Calculated properties

Calculations on conduction electrons in monoclinic AgVF6 [C2/m, monoclinic] with r2SCAN + SOC (remark: The undoped crystal's own electrons and holes change the coefficient by 10 μV/K or more up to 10¹⁸ per cm³ at 600 K and up to 10²⁰ at 900 K, and the second set's often at heavier doping and lower temperature too. Those values, of which some even have their sign reversed, hang on the gap, and on giving electrons and holes the same relaxation time. r2SCAN usually makes a gap too narrow. HSE06 gives these bands a gap of 2.10 eV; The electrons are so heavy that they may hop rather than move in bands, which the calculation assumes) yield a maximum PF/τ at 300 K of 8.5 ×10¹⁰ W/(m K² s), a maximum PF/τ at 600 K of 7.3 ×10¹⁰ W/(m K² s) and a maximum PF/τ at 900 K of 5.6 ×10¹⁰ W/(m K² s).
With HSE06, we obtain for Sr2Ta2O7 [Fd-3m] an electronic contribution to the dielectric constant of 4.22, a RI of 2.05, a refractive index anisotropy (Δn) of 0.000, a below-bandgap Fresnel reflectance of 0.119 and an electronic polarizability of 18.6 Å³ per formula unit.
Calculations on YbBO3 [R-3c] (at 300 K) with r2SCAN yield a lattice thermal conductivity κ_L of an individual 100 nm crystallite along the a axis of 3.8 W/(m·K), a lattice contribution to the thermal conductivity along b within one grain of size 100 nm of 3.8 W/(m·K) and a c-axis lattice thermal conductivity of a single 100 nm grain of 4.0 W/(m·K).
Calculations on tetragonal BaHI [P4/nmm, tetragonal] (for T = 300 K) with r2SCAN+rVV10 yield a phononic part of the thermal conductivity of 2.2 W/(m·K), a monoisotopic lattice thermal conductivity of 2.2 W/(m·K), a κ_ph with boundary scattering for 100 nm grains of 1.8 W/(m·K), a phonon thermal diffusivity of 1.9 mm²/s, a C_V per unit volume of 1.14 MJ/(m³ K) and an anharmonic linewidth/frequency (heat-capacity-weighted, %) of 2.8.
Calculations on diamond-cubic Ge [Fd-3m, cubic] with r2SCAN + SOC (remark: The undoped crystal's own electrons and holes change the coefficient by 10 μV/K or more up to 10¹⁹ per cm³ at 600 K and up to 10¹⁹ at 900 K, and the second set's often at heavier doping and lower temperature too. Those values, of which some even have their sign reversed, hang on the gap, and on giving electrons and holes the same relaxation time. r2SCAN usually makes a gap too narrow. HSE06 gives these bands a gap of 0.69 eV) yield a σ/τ (undoped, 300 K) of 0.0045 ×10¹⁸ per Ω m s, a σ/τ (undoped, 600 K) of 0.30 ×10¹⁸ per Ω m s and a σ/τ (undoped, 900 K) of 1.7 ×10¹⁸ per Ω m s.
With r2SCAN, we obtain for monoclinic CsNb(PO4)2 [C2/m, monoclinic] a maximum phonon frequency of 1282 cm-1.
With r2SCAN + SOC, we obtain for conduction electrons in orthorhombic C4H14F5InN2 [Ibam, orthorhombic] a Seebeck coefficient (1e+18 cm⁻³ doping, 900 K) of -689 μV/K, a Seebeck coefficient (1e+19 cm⁻³ doping, 900 K) of -491 μV/K, a Seebeck coefficient (1e+20 cm⁻³ doping, 900 K) of -294 μV/K and a Seebeck coefficient (1e+21 cm⁻³ doping, 900 K) of -108 μV/K.
With r2SCAN+rVV10, we obtain for Cd2TeSe [I-42d] (at 300 K) a κ_ph ∥ a of 3.8 W/(m·K), a lattice thermal conductivity κ_l in the b direction of 3.8 W/(m·K) and a lattice thermal conductivity along the c axis of 3.8 W/(m·K).